Q: What does DFT-HSE06 give for CuLaBaSe$_3$ in Cmcm?
A: The theoretical minimum direct band gap is 2.22 eV and the theoretical electronic band gap E$_g$ with SOC included is 1.91 eV.

Q: What does r²SCAN+rVV10 shifted to the HSE06 gap give for VRb$_3$S$_4$ in Pnma?
A: The theoretical optical absorption onset relative to E$_g$ is 0.14 eV, the threshold energy for direct absorption of 10 per micrometer is 3.00 eV, the direct contribution to the absorption coefficient at 589 nm is 0.00 per μm and the ideal solar cell efficiency for a 0.5 μm thick absorber with direct absorption only is 5.9 %.